Simulation summary

Within one-shot HSE06 on r²SCAN+rVV10 orbitals and geometries, a free-standing (110) film of 6 cation layers cut from tetragonal (P42/nmc) HfO2 (indexed on a 3.6 × 3.6 × 5.2 Å cell, with 1 × (O replaced by NH) on each face per 26 Å² cell) (remark: not checked against measurements; the film left that phase as it relaxed, and what it became depends on the search; sensitive to the arrangement of H; the k-mesh can miss a band edge) is found to have a mean IE of the two faces of 6.32 eV, an electron affinity averaged over both surfaces of 1.91 eV and a calculated E_gap (counting any surface states) of 4.42 eV.
Within HSE06 on r²SCAN+rVV10 geometries, a free-standing Hf0.5Zr0.5O2 slab (parent phase: polar orthorhombic Pca21, orientation: (100), cation layers: 6) (polar c axis, alternating Hf and Zr planes, 2×1 supercell, clean surfaces) (remark: this method missed its lab check; the k-mesh can miss a band edge) is found to have an E_vac − E_VBM(bulk) at the positive polar surface of 8.53 eV and an IE from the bulk valence band edge (P⁻ face) of 9.30 eV.
a free-standing ZrO2 slab (parent phase: polar orthorhombic Pca21, orientation: (101), cation layers: 8) (polarization axis c, -3% applied biaxial strain, 1 OH⁻ bound to the positively poled surface and as many H⁺ to the negatively poled one per 35 Å² cell) was studied in HSE06 on r²SCAN+rVV10 geometries (remark: not checked against measurements; sensitive to the arrangement of H; the k-mesh can miss a band edge), where its ionization energy (IE) of the surface toward which the polarization points equals 6.77 eV, its ionization energy (IE) at the face with negative polarization charge equals 6.79 eV, its depth of the conduction band minimum below the vacuum level of the positive polar face equals 1.78 eV, its electron affinity of the negative polar surface equals 1.80 eV and its calculated E_gap (counting any surface states) equals 4.99 eV.
a free-standing slab model of the anatase (I41/amd) TiO2 (112) surface containing 6 cation layers (unpassivated) was studied in HSE06 on r²SCAN+rVV10 geometries (remark: this method missed its lab check; the k-mesh can miss a band edge), where its ionization energy from the bulk VBM averaged over both surfaces equals 8.95 eV.
a free-standing (01-11) film of 6 cation layers cut from hexagonal (P-3m1) La2O3 (planes indexed in a 3.9 × 3.9 × 6.1 Å lattice, (2×1) surface mesh, loading of 1 NH3/55 Å² on each face) was studied in r²SCAN+rVV10 (remark: the same calculation in HSE06 missed its lab check; sensitive to the arrangement of H; the k-mesh can miss a band edge), where its ionization energy from the bulk VBM averaged over both surfaces equals 5.17 eV.
a freestanding rutile-type SnO2 (P42/mnm) nanosheet with (101) faces and a thickness of 5 cation layers (unpassivated) was studied in one-shot HSE06 on r²SCAN+rVV10 orbitals and geometries (remark: this method missed its lab check; the k-mesh can miss a band edge), where its ionization energy from the bulk VBM averaged over both surfaces equals 8.67 eV.